First-principles data

With DD-PBE0 on HSE06 geometries, we obtain for S incorporated on the O sublattice next to W incorporated on the Hf sublattice in m-hafnium oxide (charge +1, spin 1/2, on the O site with 4 Hf at a mean 2.20 Å, about C1 symmetry, nucleus: Hf with 6 O at 2.00 to 2.36 Å and 1 S at 2.48 Å, 3.77 Å from the atom with the most spin) (remark: hardly checked against measurements for such a metal; the isotropic part lacks core polarization) an A_iso(¹⁷⁷Hf) of 17.1 MHz and a ¹⁷⁷Hf anisotropic hyperfine parameter b (A∥ = a + 2b) of 0.98 MHz.

With r2SCAN on HSE06 geometries, we obtain for Y incorporated on the Zr sublattice next to a H interstitial defect in HZO (HfZrO4) in Pc, monoclinic (polar orthorhombic phase, Hf and Zr in alternate (001) planes, charge +1, spin 1/2, about C1 symmetry, nucleus: Hf with 7 O at 2.05 to 2.22 Å, 2.15 Å from the atom with the most spin) (remark: a lower, rearranged state exists; the isotropic part lacks core polarization) an A_iso(¹⁷⁷Hf) of -20.5 MHz and a ¹⁷⁷Hf anisotropic hyperfine parameter b (A∥ = a + 2b) of 0.59 MHz.